First-principles data

Cd2Mg3Te6Zn (No. 115); BEEF-vdW; enthalpy of formation: -0.7 eV per atom
AgCu8 (No. 139); GGA-PBEsol; enthalpy of formation: 0.0 eV per atom
InTe2Y (No. 66); r²SCAN; enthalpy of formation: -0.9 eV per atom
Ge2IrNi3Si2 (No. 6); r2SCAN+rVV10 (remark: doubtful: it includes the strain energy of another functional's geometry); enthalpy of formation: -0.4 eV per atom
B2O4Sr (No. 66); r²SCAN; enthalpy of formation: -2.9 eV per atom
SnGe8Si3 (P3m1); GGA-PBEsol; enthalpy of formation: 0.1 eV per atom
VMnFe4 (F-43m); PET-OMat-S (machine-learned potential); enthalpy of formation: 0.0 eV per atom
ordered Cd0.5Hg0.5O (No. 129); GGA-PBEsol; enthalpy of formation: -0.6 eV per atom
S6SnTiZr (No. 146); HSE (remark: doubtful: it includes the strain energy of another functional's geometry); enthalpy of formation: -1.1 eV per atom
SnZn8 (No. 139); GGA-PBEsol; enthalpy of formation: 0.1 eV per atom
α-IrSn4; HSE; enthalpy of formation: -0.2 eV per atom
ordered Sr0.5Ca0.5CrO4 (No. 119); GGA-PBEsol; enthalpy of formation: -2.4 eV per atom
Ag5SbSn (No. 123); GGA-PBEsol; enthalpy of formation: 0.0 eV per atom
MoNbS8W2 (No. 156); r2SCAN+rVV10; enthalpy of formation: -1.1 eV per atom
C4NbSiTa2 (No. 156); HSE (remark: doubtful: it includes the strain energy of another functional's geometry); enthalpy of formation: 0.0 eV per atom
Ra2Sr2SiGe (P-4m2); r²SCAN; enthalpy of formation: -0.4 eV per atom
C6H2Cl2O4 (No. 14); HSE06+D3(BJ) (remark: doubtful: it includes the strain energy of another functional's geometry); enthalpy of formation: -0.5 eV per atom
Au2GeHgS4 (No. 31); r²SCAN; enthalpy of formation: -0.2 eV per atom
GaHf4Mo (No. 124); GGA-PBEsol; enthalpy of formation: -0.2 eV per atom
C4Nb6TaV (No. 156); GGA-PBEsol; enthalpy of formation: -0.5 eV per atom
CHf2Rh6 (No. 225); r²SCAN; enthalpy of formation: -0.8 eV per atom
Au5Ba2BiSb2 (No. 115); GGA-PBEsol; enthalpy of formation: -0.4 eV per atom
B35 FeGe; GGA-PBEsol; enthalpy of formation: -0.2 eV per atom
CdGa2Ni6 (No. 12); HSE (remark: doubtful: it includes the strain energy of another functional's geometry); enthalpy of formation: -0.1 eV per atom
MgP2O6 (P-31m); GGA-PBEsol; enthalpy of formation: -2.4 eV per atom
C2Cr3 (No. 63); r²SCAN (remark: doubtful: it includes the strain energy of another functional's geometry); enthalpy of formation: 0.1 eV per atom [experiment: C2Cr3 (orthorhombic, Pnma): formation enthalpy = -0.184 eV/atom (298 K)]
Mg2NbO3 (C2/m); vdW-DF-C09 (remark: doubtful: it includes the strain energy of another functional's geometry); enthalpy of formation: -2.4 eV per atom
ClScSe (No. 59); r²SCAN (remark: doubtful: it includes the strain energy of another functional's geometry); enthalpy of formation: -2.2 eV per atom
Cu2HgS2Te2Zr (No. 5); DFT-LDA (remark: doubtful: it includes the strain energy of another functional's geometry); enthalpy of formation: -0.4 eV per atom
PRh6Sn3Sr (No. 187); GGA-PBEsol; enthalpy of formation: -0.6 eV per atom
BiPbPd6 (No. 123); r²SCAN; enthalpy of formation: -0.3 eV per atom
N3O3Y5 (No. 25); GGA-PBEsol; enthalpy of formation: -2.3 eV per atom